Computed values

r2SCAN meta-GGA run on Mn3B4 (Immm, no. 71) finished: ΔH_f = -0.39 eV per atom; vs expt.: formation enthalpy -236.4 kJ/mol (orthorhombic, 298 K)
r²SCAN+U run on HgFeVO4 (F-43m, no. 216) finished: bulk modulus B_0 = 94 GPa
r2SCAN meta-GGA run on Hf8N7 (P-3m1, no. 164) finished: shear elastic modulus = 149 GPa, Young's modulus = 374 GPa
r²SCAN+rVV10 run on BaTa2Se2S2 (Pmm2, no. 25) finished: magnetic moment per atom = 0.00 μB per atom
r2SCAN meta-GGA run on CuInSnGeAs4 (I-4) finished: E_hull (compound itself excluded from the hull) = 14 meV atom⁻¹, density of states at the Fermi energy = 0.05 per eV per atom
r²SCAN+U run on FeGaRh2O6 (R3) finished: theoretical density = 6.90 g/cm^3, E_hull (compound itself excluded from the hull) = 49 meV atom⁻¹
DFT (PBEsol) run on V7CrGa4N4 (P6_3mc, no. 186) finished: computed E_gap = 0.00 eV
r2SCAN meta-GGA run on Ta2CuB2 (R-3m) finished: theoretical density = 12.41 g/cm^3, E_hull (compound itself excluded from the hull) = 315 meV atom⁻¹, E_coh = 6.83 eV per atom, density of states at the Fermi energy = 0.44 per eV per atom
r²SCAN+U run on Na2Ti8RuVO22 (P1, no. 1) finished: atomic volume = 10.9 Å3/atom
r2SCAN meta-GGA run on PtInSi2 (P2/m, no. 10) finished: magnetic moment per atom = 0.00 μB per atom
r²SCAN+rVV10 run on Ag2Zn3SiAs4 (Pmma, no. 51) finished: theoretical density = 6.09 g/cm^3, E_hull (compound itself excluded from the hull) = 53 meV atom⁻¹, E_coh = 2.98 eV per atom, density of states at the Fermi energy = 0.13 per eV per atom
r2SCAN meta-GGA run on MgNiAl5 (P2/m) finished: ΔH_f = -0.21 eV per atom
r²SCAN+rVV10 run on Sc3AlTe6 (Cm, no. 8), NSP calculation finished: atomic volume = 30.6 Å3/atom
a test of r²SCAN+U's magnetic order (no splitting calculated) run on Cu2SiO4 (I4_1/amd, no. 141) (remark: not an altermagnet) finished: average altermagnetic splitting ⟨ΔE⟩ from HSE06 = 0.000 eV
HSE06 hybrid DFT run on orthorhombic GdScO3 finished: computed minimum direct energy gap = 6.18 eV, computed SOC-corrected band gap = 6.16 eV
r²SCAN+rVV10 run on B2S2O9 (C2, no. 5) finished: theoretical density = 2.81 g/cm^3, E_hull (compound itself excluded from the hull) = -56 meV atom⁻¹, E_coh = 5.20 eV per atom
r²SCAN+rVV10 run on BeSn2N2 (P2_1, no. 4) finished: atomic volume = 14.2 Å3/atom
r2SCAN meta-GGA run on VCuSi (C2/c, no. 15) (remark: the magnetic order is undecided) finished: maximum local magnetic moment = 0.76 μ_B, magnetic polarization J = 0.05 T, magnitude of the spin polarization at the Fermi level = 13 %, E(lowest non-FM order) − E(FM) = 0.0 meV per magnetic atom
DFT (PBEsol) run on NbCrSn4 (F222, no. 22) finished: ΔH_f = -0.03 eV per atom
the RPA on the bulk modulus (on r²SCAN's orbitals) run on Ce2YPaO8 (I-4m2, no. 119) finished: RPA bulk modulus = 208 GPa
PBEsol+DMFT at 600 K with a fixed double counting, paramagnetic run on ZrNb5C5 (C2/m, no. 12) finished: computed paramagnetic-phase band gap from dynamical mean-field theory = 0.0 eV, DMFT mass enhancement = 1.07, γ_DMFT per f.u. = 10.0 mJ/(mol K²), largest instantaneous local magnetic moment along one axis from DMFT = 1.68 μ_B, maximum persistent local magnetic moment along one axis in the paramagnetic state (DMFT) = 0.08 μ_B
r2SCAN meta-GGA run on Ga6B (R-3m, no. 166) finished: theoretical density = 6.34 g/cm^3, E_hull (compound itself excluded from the hull) = 192 meV atom⁻¹, E_coh = 3.13 eV per atom, density of states at the Fermi energy = 0.31 per eV per atom
r2SCAN meta-GGA run on Zn3GeO5 (R-3m, no. 166) finished: atomic volume = 10.3 Å3/atom
r2SCAN meta-GGA run on Mg5B2 (P-6m2) finished: theoretical density = 2.03 g/cm^3, E_hull (compound itself excluded from the hull) = 8 meV atom⁻¹, E_coh = 3.06 eV per atom, density of states at the Fermi energy = 0.29 per eV per atom